With DFT-r2SCAN, we obtain for orthorhombic Li₃NbO₄ (Pmn2₁, #31) a rms displacement at 298 K (O, a) of 0.091 Å, a rms displacement at 298 K (O, b) of 0.094 Å and a rms displacement at 298 K (O, c) of 0.101 Å.
With r2SCAN+rVV10, we obtain for monoclinic AgInSeTe (Cc, #9) a rms displacement at 298 K (Te, a) of 0.143 Å, a rms displacement at 298 K (Te, b) of 0.139 Å, a rms displacement at 298 K (Te, c) of 0.162 Å, a rms displacement at 298 K (Se, a) of 0.144 Å, a rms displacement at 298 K (Se, b) of 0.143 Å and a rms displacement at 298 K (Se, c) of 0.138 Å.
With DFT-r2SCAN, we obtain for rhombohedral Ba₃O₁₂SrW₂Zn₂ (R3m, #160) a rms displacement at 298 K (W, c) of 0.058 Å, a rms displacement at 298 K (W, perpendicular to c) of 0.058 Å, a rms displacement at 298 K (O, c) of 0.093 Å and a rms displacement at 298 K (O, perpendicular to c) of 0.098 Å.
Calculations on monoclinic Ag₂In₂S₃Se (C2, #5) with r2SCAN+rVV10 yield a rms displacement at 298 K (Se, a) of 0.167 Å, a rms displacement at 298 K (Se, b) of 0.130 Å, a rms displacement at 298 K (Se, c) of 0.145 Å, a rms displacement at 298 K (S, a) of 0.140 Å, a rms displacement at 298 K (S, b) of 0.138 Å and a rms displacement at 298 K (S, c) of 0.136 Å.